First-principles data

Crystal & System & Method & Remark & Result \\
\hline
dissociation of adsorbed C$_{2}$H$_{4}$ into 2 adsorbed CH$_{2}$ on Rh(100) & - & harmonic transition-state theory on r2SCAN+rVV10//rev-vdW-DF2 & the same calculation in rev-vdW-DF2 missed its lab check on barriers & log10 of the forward rate constant in s⁻¹ (200 °C) 1.1; log10 of the forward rate constant in s⁻¹ (300 °C) 3.1; log10 of the forward rate constant in s⁻¹ (400 °C) 4.5; log10 of the backward rate constant in s⁻¹ (300 °C, per site at unit coverages) 1.1; log10 of the reaction probability per collision from the gas (300 °C) 0.0 \\
reaction Ir(Me-amd)(CO)2* + O* → Ir(CO)2* + CH3NC(CH3)(O)NCH3* on Ir(111) precovered with 7.4 O per nm² & 1.61 nm² cell, Me-amd: N,N'-dimethylacetamidinate & harmonic transition-state theory on RPBE//rev-vdW-DF2 & the barrier may be too high, as the path starts above the reactants' lowest state; a lower path may have been missed; only an estimate, as no saddle converged; may be too fast, as any rise to the separated fragments isn't counted & log10 of the forward rate constant in s⁻¹ (200 °C, per site at unit coverages) -3.7; log10 of the forward rate constant in s⁻¹ (300 °C, per site at unit coverages) -0.2; log10 of the forward rate constant in s⁻¹ (400 °C, per site at unit coverages) 2.2 \\
reaction Ru(CH2CHCH2)2(cod)* → Ru(CH2CHCH2)(cod)* + CH2CHCH2* on Ru(0001) precovered with 7.5 NH per nm² & 1.59 nm² cell, cod: 1,5-cyclooctadiene & harmonic transition-state theory on RPBE//rev-vdW-DF2 & the layer has a lower arrangement that the search missed; may be too fast, as any rise to the separated fragments isn't counted; the reactant is unbound in this method, so this means little & log10 of the forward rate constant in s⁻¹ (200 °C) -3.9; log10 of the forward rate constant in s⁻¹ (300 °C) -0.9; log10 of the forward rate constant in s⁻¹ (400 °C) 1.3 \\